First-principles data

We ran r2SCAN on Na3LuBr6 in R3 and found that its formation energy is -2.03 eV/atom.
When Cs4I3F in Pm-3m is calculated with LDA, the formation energy is -2.10 eV/atom.
We ran r2SCAN+rVV10 on Sc2SiGeSe6 in R3 (remark: doubtful: it includes the strain energy of another functional's geometry) and found that its formation energy is -1.17 eV/atom.
When ScNi4Al in Cmmm is calculated with PBEsol, the formation energy is -0.50 eV/atom.
When CaPd2Sn in R-3m is calculated with BEEF-vdW, the formation energy is -0.70 eV/atom.
When V2In in I4/mmm is calculated with HSE06 (remark: doubtful: it includes the strain energy of another functional's geometry), the formation energy is -0.05 eV/atom.
When CaPd3Au2 in P6/mmm is calculated with PBEsol, the formation energy is -0.43 eV/atom.
When V2Ru5Ir in Amm2 is calculated with PBEsol, the formation energy is -0.19 eV/atom.
We ran PBEsol on LaAgSb in P-6m2 and found that its formation energy is -0.75 eV/atom.
When ordered AlP0.6Sb0.4 in I-4m2 is calculated with r2SCAN, the formation energy is -0.49 eV/atom.
When Al2In2P3Sb in Pmm2 is calculated with PBEsol, the formation energy is -0.26 eV/atom.
We ran PET-OMat-S (machine-learned potential) on V3Nb5 in P4/mmm and found that its formation energy is 0.06 eV/atom.